compound & space group & case & theory & remark & result \\
\hline
overlayer of Al2O3 on (001)-oriented In0.5Ga0.5As terminated by cations & - & As atom (bonded to 2 Ga at 2.52 to 2.58 Å and 2 In at 2.59 to 2.63 Å; 2.0 Å into the In0.5Ga0.5As from the interface) in a stack & HSE06 ΔSCF & atoms' shifts narrowly missed their lab check; one small model of the interface; the alloy is an ordered stand-in & arsenic 3d binding energy minus its average over the interior of the In0.5Ga0.5As 0.17 eV \\
Si3N4 film on the GaN(1-100) substrate & - & model's 64 N atoms bonded to four Ga in the GaN in a stack & PBEsol on HSE06 geometries & atoms' shifts narrowly missed their lab check; one small model of the interface & mean initial-state N 1s BE shift vs. the mean line inside the GaN -0.03 eV; lower end of the range of initial-state N 1s binding energy shifts from the average line inside the GaN -0.48 eV; highest initial-state N 1s core-level shift with respect to the mean in the GaN interior 0.19 eV \\
otherwise clean Ge(001)-2×1, strained by −1.5% in its plane & - & reaction SiH2* → SiH* + H* (decomposition of an adsorbed fragment; the group's H moves to a surface Ge atom that is two bonds from its site) bridging the two atoms of one dimer (Ge and Ge), 2.48 nm² cell & r2SCAN+rVV10 & - & new H-Ge bond length in the product 1.54 Å \\
gaseous MoCl(CO)5⁻ & - & singlet, anion of: pentacarbonylchloromolybdenum & ωB97X-D3(BJ) & - & q_Hirshfeld(Mo) 0.17 e; q_Hirshfeld(Cl) -0.46 e; lowest Hirshfeld charge on any carbonyl ligand -0.27 e; highest sum of the C and O Hirshfeld charges within one carbonyl ligand -0.11 e \\
4H-SiC & P63mc & vacancy of Si next to interstitial F, 4H polytype, charge 0, spin 3/2, on the hexagonal site of Si, about Cs symmetry, nucleus: C with 4 Si at 1.87 to 1.89 Å, 2.86 Å from the atom with the most spin, mean of 2 alike & r2SCAN on HSE06 geometries & a state with opposed spins is lower; not HSE06's ground state & Voronoi spin population of the atom 0.043 electrons \\
an O vacancy holding two H in amorphous In-Ga-Zn oxide (In:Ga:Zn = 4:2:3) & - & mean over sites, Fermi level at the conduction band minimum, against ½O2 and ½H2 & r2SCAN meta-GGA & a learned potential made the glass; not checked against measurements & energy required to form the defect in charge state +2 2.05 eV; energy required to form the defect in charge state 0 4.02 eV \\
(N2)_i in a-GaZnO (Ga:Zn = 2:1) & - & at a site beside a void where it rests at charge 0 as an N2 molecule, with N bonded to no metal, and N bonded to Zn at 2.34 Å, Fermi level at the conduction band minimum, against N2 gas & DD-PBE0 & a learned potential made the glass; not checked against measurements; without dispersion; one site in one model & energy required to form the defect in charge state 0 0.86 eV \\
GaN (wurtzite), Sc content 16.7% of all cation sites, Sc in alternate (0001) layers only & - & stress-free, Ga40Sc8N48 cell, uniform polarization reversal through the layered hexagonal structure & HSE06 on r2SCAN+rVV10 geometries & not checked against measurements & polarization reversal barrier 350.6 meV per formula unit \\
stack of amorphous HfO2 on monolayer MoS2 & - & interface 1 & HISS & one small model of the interface; the same calculation in HSE06 missed its lab check & valence band offset (VBM of monolayer MoS2 less that of amorphous HfO2) 1.25 eV; conduction band offset (CBM of amorphous HfO2 less that of monolayer MoS2) 2.96 eV \\
In-Ga-Zn oxide (amorphous, 2:2:1 metal atomic ratio) & - & In atom (bonded to 6 O at 2.11 to 2.35 Å), defect-free, quenched sample 3 & LAK on r2SCAN geometries & such values missed their lab check, which had only other elements; a learned potential made the glass & C_Q (e²qQ/h) of ¹¹⁵In 175 MHz \\
c-In2O3 & - & Be_In, C2-symmetric In site, charge -1, Be relaxed off the site & HSE06 hybrid DFT & - & Be–O distance (4th nearest O among the neighbors of Be and of its original site) 2.91 Å; Be–O bond-stretching force constant (4th closest O atom among the neighbours of Be and of its original site) -1.1 eV/Å²; Be–O distance (5th nearest O among the neighbors of Be and of its original site) 2.95 Å; Be–O bond-stretching force constant (5th closest O atom among the neighbours of Be and of its original site) -1.0 eV/Å²; Be–O distance (6th nearest O among the neighbors of Be and of its original site) 3.20 Å; Be–O bond-stretching force constant (6th closest O atom among the neighbours of Be and of its original site) -1.0 eV/Å² \\
C & Fd-3m & interstitial He at the coherent twin boundary on (111), charge 0 & r2SCAN meta-GGA & - & net atomic charge of He from Bader analysis, lowest-energy site in the fault -0.06 e; dNN(He), lowest-energy fault site 1.7 Å; Bader charge on He in the bulk-like region far from the fault -0.08 e; He nearest-neighbour distance far from the fault plane 1.6 Å; defect relaxation volume away from the fault, in the bulk-like region 4.3 Å³ \\
methyl-terminated amorphous SiO2 with residual OH (2.8 Si-CH3 and 1.4 OH per nm²), a model of SiOCH & - & reaction OH* + benzotriazole → C6H4N3* + H2O, 1.45 nm² cell & r2SCAN+rVV10 & one patch of a glass that a learned potential made; the slab may have a lower form & newly formed Si-N bond length in the product 1.77 Å \\
gas-phase reaction Rh(EtCp)(cod) → Rh(cod) + EtCp & - & cod: 1,5-cyclooctadiene & a collision-limit estimate on ωB97M(2)//PBE0-D3(BJ) with Lindemann falloff & not checked against measurements; far from the other functionals & lg(k_upper / s⁻¹) at 300 °C, 100 Pa of N2 -18.3 \\
amorphous InGaZnO4 quenched at 270 K/ps & - & In atom (bonded to 5 O; 3.39 Å from the defect) at interstitial H (charge -1; as a hydroxyl; nearest metals Zn at 2.4 Å, Zn at 2.5 Å, Ga at 2.5 Å, Zn at 2.9 Å and Zn at 3.1 Å) & r2SCAN meta-GGA & not checked against measurements; a learned potential made the glass; metals trap two of the electrons, and in HSE06 such forms are almost never as stable as charge +1; without the cell's charged background, about 0.2 eV higher per unit of positive charge; with the core hole its sign may differ & initial-state In 1s binding energy relative to the average for indium in the defect-free film 0.26 eV; change in the atom's initial-state In 1s binding energy on introducing the defect 0.11 eV \\
ZrO2 (polar orthorhombic, No. 29) doped with Sc and V on 3.12% and 3.12% of the cation sites respectively & - & stress-free, one quasi-random Zr30ScVO64 cell & DFT-LDA & - & orientationally averaged static dielectric constant, clamped cell 27.5; static dielectric constant along the long a axis at fixed strain 24.9; constant-strain static dielectric constant, b-axis component 28.8; static k value along the polar c axis at fixed strain 28.8 \\
third transition state in the aqueous cleavage of the Si-Si bond of SiH2(OH)-SiH(SiH3)2 (a cluster model of silicon) by HF2⁻ & - & 3 further explicit waters, etchant at 1 mol/L, associative path; at this point: H transfer & B3LYP-D4/C-PCM & - & Si–Si distance to the leaving group 4.176 Å; absolute value of the imaginary frequency 816 cm^-1 \\
reaction Ir(MeCp)(chd)(g) + 63/2 O3(g) → Ir(s) + 12 CO2(g) + 63/2 O2(g) + 15/2 H2O(g) & - & chd: 1,3-cyclohexadiene & r2SCAN+rVV10//rev-vdW-DF2 & this method missed its lab check, putting depositions too far uphill & ΔE_elec of reaction -122.40 eV; ΔrG at 200 °C, pi = 1 bar for every gas -134.72 eV; ΔrG at 300 °C, pi = 1 bar for every gas -137.41 eV; ΔrG at 400 °C, pi = 1 bar for every gas -140.03 eV \\
amorphous HfF4 & - & reaction HfBr3* + F* → Hf vacancy + HfFBr3(g) at a top Hf atom (originally bonded to 6 F), 1.39 nm² cell & HSE06-D3(BJ)//r2SCAN+rVV10 & not checked against measurements; a state may be metastable; one site of one small amorphous model & etch product desorption energy 2.56 eV \\
monoanion [ZrCl3(OH)2(H2O)]⁻ in water solution & - & octahedral, singlet & B3LYP-D4/C-PCM with 12 explicit outer waters & - & mean Zr–Cl bond distance 2.583 Å; mean Zr–O(hydroxo) distance 1.974 Å; average Zr–Ow bond distance 2.278 Å; nHB donated to outer-shell waters 4; number of H-bonds accepted from outer-shell waters 8 \\
gas-phase protonolysis TS for Ni(CH2CHCH2)2 + N2H4 → Ni(CH2CHCH2)(NH2NH) + CH3CHCH2 & - & singlet path & ωB97X-D3(BJ) & - & absolute value of the imaginary frequency 1210 cm^-1; Hirshfeld fragment charge (first reactant) 0.00 e \\
4H-SiC (P63mc) with Te on 2.08% of the Si sites (1.0×10²¹ cm⁻³) & - & periodic array of neutral dopants, site beside 4 C (hexagonal), at the undoped r2SCAN lattice, site symmetry 3m, no spin-orbit coupling & HSE06 on r2SCAN geometries & not checked against measurements; another form is close in energy, and other methods may prefer it & mean energy of the Te s level in the conduction band (above the valence band edge) 3.82 eV; bottom of the Te s level in the conduction band (above the valence band edge) 3.82 eV; top of the Te s level in the conduction band (above the valence band edge) 3.83 eV; filling of the Te s level in the conduction band 0.0 %; share on Te of the Te s level in the conduction band 32 % \\
atomic H adsorbed on Mo(110) precovered with 5.3 C per nm² & - & 1.12 nm² cell & rev-vdW-DF2 & the surface itself rearranges; the layer rearranges into a lower form than its reference & minimum adsorbate–surface H–Mo distance 1.92 Å \\
conversion of adsorbed WOCl4 and adsorbed hydrogen into adsorbed WOCl3 and adsorbed HCl on W(110) & - & - & harmonic transition-state theory on RPBE//rev-vdW-DF2 & the barrier may be far too high, as the path may not begin at the reactant's lowest pose; only an estimate, as no saddle converged & log10 of the forward reaction rate per site in s⁻¹ at unit coverages and 200 °C -6.6; log10 of the forward reaction rate per site in s⁻¹ at unit coverages and 300 °C -2.8; log10 of the forward reaction rate per site in s⁻¹ at unit coverages and 400 °C -0.1; log10 of the reverse reaction rate per site in s⁻¹ at unit coverages and 300 °C 2.6 \\
process ICN(g) + e⁻ → CN(g) + I⁺(g) + 2e⁻ & - & parent molecule: cyanogen iodide & B2GP-PLYP-D3(BJ)//ωB97X-D3(BJ) & this method's mean absolute error is over its lab check's limit & thermodynamic energy threshold E_thr at 0 K 13.71 eV \\
wurtzite ZnO & P63mc & vacancy of O next to a vacancy of O, charge +1, spin 1/2, about C1 symmetry, nucleus: Zn with 3 O at 1.93 to 1.94 Å, 3.35 Å from the atom with the most spin & HSE06 hybrid DFT & this charge is never the stable one; the isotropic part lacks core polarization & ⁶⁷Zn HFC tensor eigenvalue of least magnitude 65.2 MHz; middle ⁶⁷Zn A-tensor principal value (ordered by magnitude) 65.5 MHz; largest-magnitude principal value of the ⁶⁷Zn hyperfine tensor 81.5 MHz \\
Si & Fd-3m & C interstitial at the perfect screw dislocation, Burgers vector 1/2⟨110⟩, line along ⟨110⟩, core structure: glide set, reconstructed with a double period, one defect per 15.4 Å of line & r2SCAN meta-GGA & not checked against measurements & ε(+1/0) − E_VBM in the bulk 0.12 eV; ε(0/-1) − E_VBM in the bulk 0.69 eV \\
O-adsorbed NiAl(110) (θ = 8.7 O/nm², initially adsorbate-free surface) & - & removal of one surface atom as Ni(g), 0.92 nm² cell & rev-vdW-DF2//r2SCAN+rVV10 & not checked against measurements; a rebuilt layer, which a real surface needn't reach; an upper bound; r2SCAN+rVV10's magnetism here may be an artefact & lowest-energy removal cost among the sites examined, any ligands taken off the surface 4.57 eV \\
H2O adsorbed on bare IrO2(110) & - & coverage 0.83 per nm², intact & rev-vdW-DF2 & the same calculation in r2SCAN+rVV10 missed its lab check; the thin slab distorts & electronic adsorption energy ΔE_ads, exothermic negative -1.72 eV \\
SiBr2N(CH3)2 adsorbed on the Si-terminated (112) surface of tetragonal MoSi2 & - & - & r2SCAN+rVV10//rev-vdW-DF2 & the same calculation in rev-vdW-DF2 missed its lab check & ΔE_form against gas-phase CH4, NH3, SiH4, HBr and H2 -1.91 eV \\
pristine Co(0001) & - & surface Co atom (bonded to 9 Co, and to Al of the adsorbate; level with the adsorbate-free surface's top heavy atom; one of 3 alike) beside reacted AlCl3 (split into AlCl (on Co) and 2 × Cl (on Co)), coverage 1.19 per nm² & RPBE ΔSCF on r2SCAN+rVV10 geometries & its lab check passed, but had no case like this; other products may be lower; about the mean of a spin-split line & XPS chemical shift of Co 2p3/2 from the substrate component -0.10 eV \\
gas-phase ion-pair formation e⁻ + HfCp(NMe2)3 → Hf(NMe2)3⁺ + Cp⁻ + e⁻ & - & - & ωB97M-V//ωB97X-D3(BJ) & not checked against measurements & thermodynamic energy threshold E_thr at 0 K 7.91 eV \\